DFT results

KTlHgSnTe4 [I222]; r2SCAN+rVV10 shifted to the HSE06 gap; computed optical absorption onset relative to Eg: 0.13 eV; absorption threshold for vertical transitions at α = 10 μm⁻¹: 1.86 eV; direct-transition absorption coefficient α(589 nm): 20 per μm; maximum theoretical PV efficiency for a 0.5-micrometer-thick absorber (direct absorption only): 28.4 %